Computed values

1. Au-In compound Au5In (P6322, no. 182): DFT (r2SCAN) modulus of rigidity (G) 17 GPa, elastic modulus 48 GPa